| formula | space group | case | theory | mean outward relaxation of the nearest neighbours around the defect [angstrom] | maximum host-atom displacement [angstrom] |
|---|---|---|---|---|---|
| Pd₈Zn₂Se | P4/mmm | neutral palladium-on-selenium antisite (Pd_Se), 44-atom host supercell | r²SCAN | 0.064 | 0.072 |
| CaMg₂Zn₉ | C2/m | neutral missing zinc atom (V_Zn) (site 2 of 3), 36-atom host supercell | r²SCAN | -0.069 | 0.160 |
| Ti₅AgAl₄ | P4/mmm | neutral missing silver atom (V_Ag), 40-atom host supercell | r²SCAN | -0.003 | 0.042 |
| Sr3ZrFe2O9 | P-3m1 | neutral Sr vacancy (site 1 of 2), 45-atom cell | r²SCAN | 0.091 | 0.103 |
| ordered PbS₀.₅Se₀.₅ | Pm | neutral missing sulfur atom (V_S) (site 2 of 3), 24-atom host supercell | GGA-PBEsol | -0.033 | 0.125 |
| LaCr₂Si₂C | P4/mmm | neutral silicon-on-chromium antisite (Si_Cr), 24-atom host supercell | r²SCAN | 0.024 | 0.117 |
| InGa₄Al₃Se₈ | P3m1 | neutral indium-on-gallium antisite (In_Ga) (site 1 of 4), 64-atom host supercell | HSE06+D3 | 0.127 | 0.174 |
| TiCo₆Al | P4/mmm | neutral missing cobalt atom (V_Co) (next to 2 Al, 8 Co and 2 Ti), 32-atom host supercell | GGA-PBEsol | -0.016 | 0.121 |
| TiW₃N₄ | Imm2 | neutral missing tungsten atom (V_W) (site 1 of 2), 32-atom host supercell | r²SCAN | 0.060 | 0.148 |
| Sc₃CoAu₂ | P4/mmm | neutral gold-on-scandium antisite (Au_Sc) (14-fold site), 24-atom host supercell | GGA-PBEsol | 0.028 | 0.056 |
| Y₂Pt₅Cu₅ | Pmmm | neutral yttrium-on-platinum antisite (Y_Pt) (next to 4 Cu, 5 Pt and 3 Y), 24-atom host supercell | r²SCAN | 0.061 | 0.270 |
| Zr₁₀CrSb₄As | C2 | neutral arsenic-on-antimony antisite (As_Sb), 32-atom host supercell | r²SCAN | -0.055 | 0.109 |
| ordered Hg₀.₅Zn₀.₅Te | P1 | neutral missing tellurium atom (V_Te) (site 1 of 6), 24-atom host supercell | HSE | -0.278 | 2.825 |
| Zr₃AlO | Cmcm | neutral missing aluminum atom (V_Al), 30-atom host supercell | r²SCAN | -0.026 | 0.080 |
| Hf₂Ta₃VC₆ | P3m1 | neutral missing tantalum atom (Va_Ta) (site 2 of 3), 48-atom host supercell | r²SCAN | 0.060 | 0.087 |
| Y₃Zr₂N₄ | P3̄m1 | neutral missing zirconium atom (V_Zr), 36-atom host supercell | r²SCAN | 0.168 | 0.199 |
| Ta₂FeB₂ | P4/mbm | neutral tantalum-on-iron antisite (Ta_Fe), 30-atom host supercell | GGA-PBEsol | 0.025 | 0.082 |
| Zr5Ge3O | P63/mcm | neutral Zr vacancy (8-fold site), 36-atom cell | r²SCAN | -0.088 | 0.173 |
| MgCd₂SeTe₂ | C2 | neutral missing magnesium atom (V_Mg), 24-atom host supercell | GGA-PBEsol | -0.194 | 0.229 |
| TaPtSSe₃ | P3m1 | neutral missing selenium atom (V_Se) (site 3 of 3), 24-atom host supercell | r2SCAN+D3(BJ) | -0.010 | 0.060 |
| ordered Sn₀.₁₈₇₅Si₀.₃₁₂₅Ge₀.₅ | R3m | neutral silicon-on-germanium antisite (Si_Ge) (site 7 of 8), 48-atom host supercell | r²SCAN | -0.036 | 0.040 |
| TaW₃S₅Se₃ | P1 | neutral selenium-on-sulfur antisite (Se_S) (site 2 of 5), 24-atom host supercell | r2SCAN+D3(BJ) | 0.057 | 0.069 |
| TaPtTe₅ | P2₁/m | neutral missing tellurium atom (V_Te) (2-fold site), 28-atom host supercell | r2SCAN+D3(BJ) | 0.178 | 0.190 |
| Ta3Nb2W5 | P2/m | neutral Nb vacancy, 40-atom cell | r²SCAN | -0.075 | 0.120 |